Calculated properties

sapphire (aluminium oxide), Ir_{Al} center, charge +2, spin 1, about C1 symmetry, nucleus: O with 3 Al at 1.91 to 2.12 Å and 1 Ir at 1.96 Å, 1.96 Å from the atom with the most spin by r2SCAN on HSE06 geometries (remark: in a test radical the isotropic part was over 25% off the all-electron value) → ¹⁷O A_iso -6.00 MHz, uniaxial hyperfine constant b of the oxygen-17 nucleus (A∥ = a + 2b) -6.44 MHz
monoclinic ZrO2 (P21/c), Os on Zr's site, charge -3, spin 1/2, about C1 symmetry, nucleus: O with 1 Os at 2.08 Å and 3 Zr at 2.11 to 2.23 Å, 2.08 Å from the atom with the most spin by PBEsol on HSE06 geometries (remark: this charge is never the stable one) → ¹⁷O A_iso -0.23 MHz, uniaxial hyperfine constant b of the oxygen-17 nucleus (A∥ = a + 2b) -3.20 MHz, nuclear quadrupole coupling constant of ¹⁷O -3.23 MHz, Voronoi atomic spin population ρ 0.018 electrons
ferroelectric orthorhombic hafnium dioxide, N_{O}–C_{O} center, charge 0, spin 1/2, on the O site with 4 Hf at a mean 2.18 Å and the O site with 4 Hf at a mean 2.18 Å, about C1 symmetry, nucleus: O with 3 Hf at 2.01 to 2.26 Å, 2.59 Å from the atom with the most spin by HSE (remark: the electron may be partly the host's own) → ¹⁷O A_iso -10.6 MHz, uniaxial hyperfine constant b of the oxygen-17 nucleus (A∥ = a + 2b) -4.23 MHz, nuclear quadrupole coupling constant of ¹⁷O 1.85 MHz, EFG asymmetry parameter η 0.36, Voronoi atomic spin population ρ 0.031 electrons, s contribution to the site's PAW-sphere spin magnetisation 0.001 electrons
hafnium zirconate (Pc), H_{i}–Al_{Hf} center, polar orthorhombic phase, Hf and Zr in alternate (001) planes, charge -1, spin 1/2, about C1 symmetry, nucleus: O with 2 Hf at 2.03 to 2.16 Å and 1 Zr at 2.12 Å, 3.52 Å from the atom with the most spin by PBEsol on HSE06 geometries (remark: this charge is never the stable one) → ¹⁷O A_iso -16.1 MHz, uniaxial hyperfine constant b of the oxygen-17 nucleus (A∥ = a + 2b) -2.51 MHz, nuclear quadrupole coupling constant of ¹⁷O 1.40 MHz, Voronoi atomic spin population ρ 0.043 electrons